Simulation summary

Task: estimate the DFT-r2SCAN result for Sr3O2(PO4) [Cmc2_1].
Answer: electron effective mass m_n* (density of states) 9.8 m_0, conduction-band effective DOS at 300 K 7.7e+20 per cm³, energy distance to the next-lowest conduction band with the same spin orientation 0.00 eV, effective mass of holes 3.0 m_0, hole DOS effective mass 7.8 m_0 and effective density of states at the valence band edge at 300 K 5.4e+20 per cm³

Task: estimate the DFT-r2SCAN result for RbMg4Tl5 [P4/mmm].
Answer: imaginary dielectric function ε_2 (interband only) at 3 eV 16 and imaginary dielectric function ε_2 (interband only) at 5 eV 1.9

Q: What does DFT-r2SCAN give for Y6CSe5 [C2/m]?
A: The real part of the dielectric function at 633 nm is -0.08 and the imaginary part of the dielectric constant at a wavelength of 633 nm is 3.0.

Q: What does DFT-r2SCAN give for BiPd6O8 [Fm-3m]?
A: The CIE 1976 lightness is 62, the a* value is 4, the b* coordinate in CIELAB colour space is -5 and the C* is 7.

Task: estimate the DFT-r2SCAN result for Ba5Au3 [C2/m].
Answer: mean Ba Bader volume 34.9 Å3 and mean Au Bader volume 46.4 Å3

Q: What does DFT-r2SCAN give for NiPtCuSn [F-43m]?
A: The 3d-projected electron count per Ni site in the occupied bands is 9.0, the occupied Ni 3d band center relative to the Fermi level is -1.56 eV, the 5d-projected electron count per Pt site in the occupied bands is 9.2, the occupied Pt 5d band center relative to the Fermi level is -3.97 eV, the 3d-projected electron count per Cu site in the occupied bands is 9.8 and the occupied Cu 3d band center relative to the Fermi level is -2.82 eV.

Task: estimate the DFT-r2SCAN result for Cr2MnRuN [Amm2].
Answer: magnitude of C_Q(Mn) 30.8 MHz, highest ν_NQR(Mn) 9.17 MHz, zz component of the Ru electric-field-gradient tensor in its principal axis system 1.55 ×10²¹ V/m², EFG asymmetry (Ru) 0.37, magnitude of C_Q(Ru) 17.2 MHz and highest ν_NQR(Ru) 5.04 MHz

Q: What does r2SCAN + spin-orbit coupling give for C10H10AgF6N4PS [P2_12_12]?
A: The valence-band spin splitting Δ_v is 35 meV, the coefficient α of the SOC-induced valence-band spin splitting is 0.14 eV Å and the conduction-electron spin splitting is 2 meV.

Q: What does DFT-r2SCAN give for Ti3Pd2Zn3 [Immm]?
A: The asymptotic Curie temperature is -34 K.

Q: What does r2SCAN+rVV10 give for NaTlBeI4 [P2_1/m]?
A: The mean atoms-in-molecules (AIM) charge on Na is 0.88 e, the mean atoms-in-molecules (AIM) charge on Tl is 0.65 e, the mean atoms-in-molecules (AIM) charge on Be is 1.62 e and the mean atoms-in-molecules (AIM) charge on I is -0.79 e.

Task: estimate the DFT-r2SCAN result for Ni2CoTe2 [Ibam].
Answer: plasma frequency 3.37 eV, v_F,rms 3.99 ×10⁵ m/s, resistivity–mean free path product (ρλ) 18.6 ×10⁻¹⁶ Ω m², plasma frequency along the direction where it is lowest 2.91 eV, Drude plasma energy (maximum over directions) 3.59 eV and product of bulk resistivity and mean free path (ρ_0λ) along the optimal axis 15.3 ×10⁻¹⁶ Ω m²

Task: estimate the DFT-r2SCAN result for Na4Sc3CrSe8 [R-3m].
Answer: magnitude of C_Q(Cr) 1.74 MHz and highest ν_NQR(Cr) 0.868 MHz